DFT results

Q: What does PBEsol on HSE06 geometries give for a carbon-for-oxygen substitution paired with an oxygen vacancy defect in monoclinic ZrO₂ (P2₁/c) (charge -1, spin 1/2, on the O site with 4 Zr at a mean 2.21 Å and the O site with 3 Zr at a mean 2.09 Å, about C1 symmetry, nucleus: Zr with 6 O at 2.04 to 2.28 Å, with the most spin) (remark: hardly checked against measurements for such a metal; much of the isotropic part may be the PAW potential's error; the isotropic part is numerically unsure by about 3 MHz; the orbital term is left out, and may be large; the isotropic part lacks core polarization)?
A: The a_iso(⁹¹Zr) is -95.0 MHz.

Task: estimate the r²SCAN+rVV10 result for a slab model of the orthorhombic Pca21 Hf₀.₅Zr₀.₅O₂ (100) surface (free-standing, 6 cation layers) (polar axis c, Hf and Zr in alternate planes, 1×2 cell, bare, doped with 1 Ti for Hf per 51 Å² cell, dopants in the middle layers) (remark: not checked against measurements; the doped film is only metastable; its sign can depend on which middle layer the dopants took).
Answer: doping-induced shift in the vacuum-level offset (high-E_vac side minus low-E_vac side, as assigned before doping) -0.01 eV

Task: estimate the LAK on r²SCAN geometries result for the metal atom (of those within 4 Å) whose 1s level changes most at interstitial H (charge +1) in amorphous In-Ga-Zn oxide (In:Ga:Zn = 1:3:2) (remark: such values missed their lab check; a learned potential made the glass).
Answer: mean absolute ⁶⁷Zn quadrupolar coupling constant C_Q over 10 sites where that atom is Zn 32.7 MHz, minimum magnitude of the ⁶⁷Zn quadrupolar coupling constant C_Q over 10 sites where that atom is Zn 18.6 MHz, largest absolute ⁶⁷Zn quadrupole coupling constant C_Q among 10 sites occupied by Zn 52.7 MHz, 1σ dispersion in the magnitude of C_Q (e²qQ/h) for ⁶⁷Zn over 10 zinc sites 11.4 MHz, gallium-71 quadrupolar coupling magnitude C_Q averaged across 8 sites where the atom is gallium 17.8 MHz and minimum absolute ⁷¹Ga quadrupolar coupling constant C_Q among 8 sites where that atom is Ga 5.7 MHz

Q: What does r²SCAN+rVV10 give for an Al atom (in C4H10AlO4; bonded to 2 O, and to 2 O of the surface) of the adsorbed product of the step O-AlMe(OiPr)* + O3 → O-Al(OiPr)(OOOMe)* (earlier: AlMe2(OiPr) monomer binds at O-H and loses Me as CH4) on OH-terminated α-cristobalite SiO₂(101) bearing 4.9 single Si–OH groups per square nanometer (surface coverage 0.61 nm⁻²) (remark: the product may have lower forms)?
A: The shortest Al–O bond is 1.72 Å, the maximum bond distance r_max(Al–O) is 1.79 Å, the minimum Al–O bond distance to the substrate is 1.71 Å, the longest Al–O(surf) bond length is 1.88 Å and the perpendicular height above the outermost heavy atom of the adsorbate-free substrate is 0.8 Å.

Q: What does DD-r²SCAN give for a fluorine-for-carbon substitution paired with a silicon vacancy defect in 4H-SiC (C on h and Si on k, m = 0 μB at charge -1, m = 1 μB at charge -2, q = -2 in a metastable configuration) (remark: a lower electronic state was found; such values missed their lab check)?
A: The E_em for electron capture at q = -1 (vertical, if radiative) is 0.15 eV, the vertical defect-to-conduction-band transition energy, initial charge -2 is 1.43 eV, the vertical photoluminescence energy for hole capture at charge -2 is 2.07 eV and the E_abs for hole photoemission to the valence band from q = -1 (vertical) is 3.35 eV.

Task: estimate the scalar-relativistic ωB97M-V result for an isolated system of one neutral krypton atom and one neutral mercury atom (lowest state found, referenced to the free atoms) (remark: not checked against measurements).
Answer: V(r = 1.4 Å) 48.71 eV, V(r = 1.5 Å) 33.56 eV, V(r = 1.6 Å) 23.37 eV, V(r = 1.8 Å) 11.71 eV, V(r = 2 Å) 6.112 eV and V(r = 2.2 Å) 3.286 eV

Task: estimate the scalar-relativistic ωB97M-V result for an isolated system of one neutral neon atom and one neutral tellurium atom (head-on impact, CM-frame energies, lowest electronic state obtained) (remark: not checked against measurements).
Answer: distance of closest approach r_0 at E = 1 eV 2.263 Å, distance of closest approach r_0 at E = 3 eV 1.849 Å, distance of closest approach r_0 at E = 10 eV 1.496 Å, distance of closest approach r_0 at E = 30 eV 1.235 Å, distance of closest approach r_0 at E = 100 eV 0.976 Å and distance of closest approach r_0 at E = 300 eV 0.739 Å

Q: What does r2SCAN give for an oxygen-for-nitrogen substitution paired with a boron vacancy defect in cubic BN (F4̄3m) (charge -2, C3v symmetry, atom: the defect's O, with 3 B as neighbours)?
A: The highest single-atom vibrational wavenumber with all other atoms frozen is 736 cm-1, the Einstein wavenumber along the intermediate principal axis (all other atoms fixed) is 721 cm-1 and the lowest vibrational wavenumber from the single-atom partial Hessian (all other atoms frozen) is 588 cm-1.

Q: What does rev-vdW-DF2//r²SCAN+rVV10 give for MoOF4 adsorbed on a full inhibitor layer of acetic acid (bound by AcOH → C2H3O2* + ½ H2; 5.6 per nm²), less one molecule per cell, on clean TiN(100) (1.78 nm² supercell) (remark: not checked against measurements)?
A: The energy of molecular adsorption, with negative values meaning bound is -2.78 eV.

Task: estimate the r²SCAN+rVV10 result for an otherwise clean Pt(111) slab with adsorbed Hf(N(CH3)2)4 (adsorbed without dissociation, 0.94/nm²).
Answer: adsorbate net charge from Bader analysis 0.65 e and change in surface work function due to the adsorbate -1.79 eV

Q: What does r2SCAN give for a Zn atom (bonded to 4 O; to 5 O without the defect; 2.44 Å from the defect) at an O vacancy (charge 0; the missing O was bonded to 3 In and 1 Zn; nearest metals In at 1.8 Å, Zn at 2.4 Å, In at 2.6 Å, In at 2.7 Å and In at 3.0 Å) in a-InZnO (In:Zn = 5:1) (remark: such values missed their lab check; a learned potential made the glass; it may ionize in a larger cell)?
A: The ⁶⁷Zn quadrupolar coupling constant C_Q is 35.8 MHz and the quadrupole asymmetry parameter η is 0.57.

Q: What does PBEsol give for 3-atom W cluster on F-covered Si(100)-(2×1), each dimer atom bearing one F (best structure found, including reacted configurations) (remark: the same calculation in r2SCAN+rVV10 missed its lab check; an atom lies within the surface; it reacts with the surface, and a lower structure may well be missing)?
A: The island binding energy per atom with respect to well-separated adatoms (> 0 if bound) is 1.74 eV, the energy per atom relative to the bulk metal is 2.18 eV and the mean adsorption energy per atom relative to free atoms (positive = exothermic) is 6.97 eV.

Task: estimate the r²SCAN+rVV10//rev-vdW-DF2 result for the reaction 2 MoOF4(g) + 6 HI(g) → Mo(s) + MoO2F2(g) + 3 I2(g) + 6 HF(g) (remark: this method missed its lab check, putting depositions too far uphill).
Answer: electronic reaction energy ΔE_r 2.55 eV, Gibbs free energy of reaction at 200 °C and 1 bar partial pressure of each gas 1.74 eV, Gibbs free energy of reaction at 300 °C and 1 bar partial pressure of each gas 1.48 eV and Gibbs free energy of reaction at 400 °C and 1 bar partial pressure of each gas 1.22 eV

Task: estimate the r2SCAN result for a Zn atom (bonded to 4 O; 3.20 Å from the defect) at an O vacancy holding one H (charge +1; as H on metal; the missing O was bonded to 1 In, 1 Ga and 1 Zn; nearest metals Zn at 1.8 Å, In at 2.0 Å, Ga at 2.8 Å, Zn at 3.0 Å and Zn at 3.3 Å) in amorphous InGaZnO4 of low density (5.24 g/cm³) (remark: such values missed their lab check; a learned potential made the glass; the structure isn't a minimum in HSE06).
Answer: ⁶⁷Zn quadrupolar coupling constant C_Q 21.1 MHz and quadrupole asymmetry parameter η 0.38

Task: estimate the harmonic transition-state theory on rev-vdW-DF2 result for SiI₃(ads) → SiI₂(ads) + I(ads) on Si-terminated CoSi₂(111) (remark: this method missed its lab check on barriers).
Answer: log₁₀ of the forward rate constant k_f (s⁻¹) at 200 °C 11.9, log₁₀ of the forward rate constant k_f (s⁻¹) at 300 °C 12.0, log₁₀ of the forward rate constant k_f (s⁻¹) at 400 °C 12.0 and common logarithm of the rate constant of the back reaction in s⁻¹ per site, at 300 °C and unit coverages 8.3

Task: estimate the PBE0-D3(BJ) result for the gas-phase reaction Ti(SiH3)(OMe)3 → Ti(SiH3)(OMe)2 + OMe (remark: not checked against measurements).
Answer: BDE_298 406.7 kJ/mol and ΔS_rxn at 298 K and 1 bar 185 J/(mol K)

Q: What does PBE0-D3(BJ)/SMD//B3LYP-D4 give for the wet-etch step in which aqueous F⁻ breaks the Ge-O bond of Ge(OH)₃-OSiH₃ (cluster model for SiGe oxide) (plus 3 explicit H2O, etchant conc. 1 M, proceeding associatively) (remark: this method missed its lab check; the change with temperature is unreliable)?
A: The log10 of the per-bond transition state theory rate in s⁻¹ at 80 °C in 1 M etchant is 3.3.

Task: estimate the LDA result for a 6-layer stack of InSe in AbbA BccB AbbA BccB AbbA BccB stacking (sites lettered from the bottom, anions in capitals) (remark: not checked against measurements).
Answer: a (constrained to the monolayer lattice constant a_ML) 3.951 Å, electrostatic potential of the top vacuum region relative to the bottom one -11.8 mV and out-of-plane polarization P_2D (positive upward) -0.104 pC/m

Task: estimate the LAK on r²SCAN geometries result for an O atom (neighbours Ga at 1.83 Å (which has 3 O), Zn at 1.95 Å (4 O), Zn at 1.97 Å (4 O); 2.77 Å from the defect) at an O vacancy (charge +1; the missing O was bonded to 1 In, 1 Ga and 2 Zn; nearest metals Ga at 1.9 Å, Zn at 1.9 Å, In at 2.1 Å, Zn at 2.4 Å and In at 3.3 Å) in amorphous 1:1:2 indium-gallium-zinc oxide (remark: not checked against measurements; a learned potential made the glass; it may ionize in a larger cell; this form is never the stable one in HSE06).
Answer: ¹⁷O isotropic hfcc -49.9 MHz, smallest-magnitude principal component of the oxygen-17 hyperfine interaction -38.7 MHz, intermediate-magnitude ¹⁷O A-tensor principal component -39.0 MHz and largest-magnitude principal value of the ¹⁷O hyperfine tensor -71.8 MHz

Q: What does rev-vdW-DF2 give for RuO₃ adsorbed on Al-terminated RuAl(100) precovered with 16.7 O per nm² (surface cell area 1.07 nm²) (remark: the surface itself rearranges; the layer rearranges into a lower form than its reference; an adsorbed state may be short-lived; the layer has a lower arrangement that the search missed)?
A: The q_ads (Bader) is -2.14 e, the ΔΦ (after minus before adsorption) is 0.57 eV and the upper end of the adsorbate's harmonic vibrational spectrum is 955 cm-1.

Task: estimate the r2SCAN result for an O atom (neighbours Zn at 1.95 Å (which has 4 O), Zn at 1.98 Å (4 O), Zn at 2.03 Å (4 O), Zn at 2.06 Å (4 O); H at 2.18 Å; 2.18 Å from the defect) at interstitial H (charge 0; as H on metal; nearest metals Zn at 1.7 Å, Zn at 1.7 Å, Zn at 2.6 Å, Zn at 2.8 Å and Zn at 2.9 Å) in amorphous In-Zn oxide (In:Zn = 1:5) (remark: a learned potential made the glass; this form is never the stable one in HSE06).
Answer: ¹⁷O isotropic hfcc -42.5 MHz, smallest-magnitude principal component of the oxygen-17 hyperfine interaction -21.3 MHz, intermediate-magnitude ¹⁷O A-tensor principal component -21.6 MHz and largest-magnitude principal value of the ¹⁷O hyperfine tensor -84.7 MHz

Q: What does HSE06-D3(BJ)//r²SCAN+rVV10 give for the reaction H2S(g) → SH* + H* (dissociative adsorption) at two atoms of one trimer (bare As and bare As) on clean (2×2)-reconstructed InAs(111)B surface (1.92 nm² surface cell) (remark: not checked against measurements; other bonds change too)?
A: The reaction energy from separated reactants to product is 1.12 eV.

Q: What does r²SCAN-D4//PBE0-D3(BJ) give for the gas-phase reaction Si(iBu)(NMe2)3 → SiH(NMe2)3 + Me2C=CH2 (remark: not checked against measurements)?
A: The ΔH‡ (298 K), one step is 293.4 kJ/mol.

Task: estimate the ωB97M-V//ωB97X-D3(BJ) result for the gas-phase protolysis Ni(CH2CHCH2)Cp + HCl → NiCpCl + CH3CHCH2 (remark: this method missed its lab check on activation energies; a lower saddle may exist).
Answer: Δ‡H at 298 K (singlet PES, referenced to separated reactants) 83.7 kJ/mol